At the r²SCAN+rVV10 level, a GaTe monolayer of the GaSe structure type on a polar single-layer α-In₂Se₃ substrate (1×1 on 1×1 cells, the polar layer strained to fit, the polar layer's dipole towards GaSe-type GaTe, which lies on its fourfold side) (remark: not checked against measurements) shows a valence band maximum at 0.30 of the way from Γ to M relative to the upper vacuum level of -5.338 eV, a projected weight of the highest-energy valence band state on layer 1 from the bottom of 100 %, a projected weight of the highest-energy valence band state on layer 2 from the bottom of 0.00 %, a CBM at Γ vs. vacuum (top surface) of -4.077 eV, a layer 1 character of the conduction-band minimum (bottom layer = 1) of 78 % and a layer 2 character of the conduction-band minimum (bottom layer = 1) of 22 %.
According to HSE06 on r²SCAN+rVV10 geometries, a 5-layer stack of WS2 in AbA CaC AbA CaC AcA stacking (sites lettered from the bottom, anions in capitals) (remark: not checked against measurements) has an E_v(Γ) vs. top-surface vacuum level of -5.500 eV, a projected weight of the highest-energy valence band state on layer 1 from the bottom of 6 %, a projected weight of the highest-energy valence band state on layer 2 from the bottom of 27 %, a projected weight of the highest-energy valence band state on layer 3 from the bottom of 41 %, a projected weight of the highest-energy valence band state on layer 4 from the bottom of 22 % and a projected weight of the highest-energy valence band state on layer 5 from the bottom of 4 %.
At the r²SCAN+rVV10 level, a 5-layer stack of BN in Ab Bc Ca Ac Ca stacking (sites lettered from the bottom, anions in capitals) (remark: not checked against measurements) shows a VBM at K relative to the vacuum level above of -5.849 eV, a projected weight of the highest-energy valence band state on layer 1 from the bottom of 100 %, a projected weight of the highest-energy valence band state on layer 2 from the bottom of 0.00 %, a projected weight of the highest-energy valence band state on layer 3 from the bottom of 0.00 %, a projected weight of the highest-energy valence band state on layer 4 from the bottom of 0.00 % and a projected weight of the highest-energy valence band state on layer 5 from the bottom of 0.00 %.
According to rev-vdW-DF2 with spin-orbit coupling, a 5-layer stack of H-MoTe2 in AbA BcB CaC AbA BcB stacking (sites lettered from the bottom, anions in capitals) (remark: not checked against measurements) has a VBM at K relative to the vacuum level above of -4.956 eV, a projected weight of the highest-energy valence band state on layer 1 from the bottom of 0.00 %, a projected weight of the highest-energy valence band state on layer 2 from the bottom of 0.00 %, a projected weight of the highest-energy valence band state on layer 3 from the bottom of 0.00 %, a projected weight of the highest-energy valence band state on layer 4 from the bottom of 2 % and a projected weight of the highest-energy valence band state on layer 5 from the bottom of 98 %.
At the optB86b-vdW level, a parallel-stacked SnSe₂ (top)/ZrSe₂ (bottom) bilayer in the AbC BcA configuration (sites lettered from the bottom, anions in capitals, strained to a common lattice) (remark: not checked against measurements) shows a vacuum-aligned VBM (upper-side vacuum) of -5.862 eV and an E_C − E_vac,top of -5.500 eV.
According to rev-vdW-DF2 with spin-orbit coupling, a 3-layer stack of α-In2Se3 (fourfold side down) in AbBcA BaAcB AbBcA stacking (sites lettered from the bottom, anions in capitals) (remark: not checked against measurements; rough, as the gap is nearly or fully closed) has a valence band maximum at 0.30 of the way from Γ to M relative to the upper vacuum level of -6.459 eV, a projected weight of the highest-energy valence band state on layer 1 from the bottom of 0.00 %, a projected weight of the highest-energy valence band state on layer 2 from the bottom of 0.00 %, a projected weight of the highest-energy valence band state on layer 3 from the bottom of 100 %, a vacuum-aligned CBM at fractional position 0.15 along Γ→K (top-side vacuum reference) of -6.519 eV and a layer 1 character of the conduction-band minimum (bottom layer = 1) of 29 %.
According to HSE06 on r²SCAN+rVV10 geometries, the polar AbA BcB configuration of parallel bilayer MoSe₂ (at -2% biaxial strain, sites lettered from the bottom, anions in capitals) (remark: not checked against measurements) has a VBM at K relative to the vacuum level above of -5.642 eV, a projected weight of the highest-energy valence band state on layer 1 from the bottom of 0.00 %, a projected weight of the highest-energy valence band state on layer 2 from the bottom of 100 %, a vacuum-aligned CBM at fractional position 0.55 along Γ→K (top-side vacuum reference) of -3.809 eV, a layer 1 character of the conduction-band minimum (bottom layer = 1) of 56 % and a layer 2 character of the conduction-band minimum (bottom layer = 1) of 44 %.
According to DFT-LDA, a 3-layer stack of MoS2 in AbA BcB CbC stacking (sites lettered from the bottom, anions in capitals) (remark: not checked against measurements) has a vacuum-aligned VBM (upper-side vacuum) of -5.517 eV and an E_C − E_vac,top of -4.567 eV.
At the optB86b-vdW level, a 5-layer stack of WSe2 in AbA BcB CaC AbA CaC stacking (sites lettered from the bottom, anions in capitals) (remark: not checked against measurements) shows a vacuum-aligned VBM (upper-side vacuum) of -5.040 eV and an E_C − E_vac,top of -3.979 eV.
According to rev-vdW-DF2 with spin-orbit coupling, a 3-layer stack of WSi2N4 in AbBcBbA BcCaCcB AbBcBbA stacking (sites lettered from the bottom, anions in capitals) (remark: not checked against measurements) has an E_v(Γ) vs. top-surface vacuum level of -5.350 eV, a projected weight of the highest-energy valence band state on layer 1 from the bottom of 42 %, a projected weight of the highest-energy valence band state on layer 2 from the bottom of 15 %, a projected weight of the highest-energy valence band state on layer 3 from the bottom of 42 %, a CB edge position (K point) vs. top vacuum level of -3.459 eV and a layer 1 character of the conduction-band minimum (bottom layer = 1) of 0.00 %.
At the r²SCAN+rVV10 level, a bilayer of α-In2Se3-type In2S3 (fourfold side down) on α-In2Se3-type In2S3 (fourfold side up) in AcBbA CbBaC stacking (sites lettered from the bottom, anions in capitals) (remark: not checked against measurements; a layer's own planes slip at some shifts, so it may keep its form only by symmetry) shows a valence band maximum at 0.25 of the way from Γ to M relative to the upper vacuum level of -7.408 eV, a projected weight of the highest-energy valence band state on layer 1 from the bottom of 50 %, a projected weight of the highest-energy valence band state on layer 2 from the bottom of 50 %, a CBM at Γ vs. vacuum (top surface) of -6.032 eV, a layer 1 character of the conduction-band minimum (bottom layer = 1) of 50 % and a layer 2 character of the conduction-band minimum (bottom layer = 1) of 50 %.
At the r²SCAN+rVV10 level, an SnS-type monolayer of SnSe (at -2% strain along the zigzag axis with the other axis held, relaxed from a polar start) (remark: not checked against measurements) shows a valence band maximum relative to the vacuum above (at 0.78 of the way from Γ to X) of -4.525 eV and a vacuum-aligned CBM at fractional position 0.80 along Γ→Y (top-side vacuum reference) of -3.319 eV.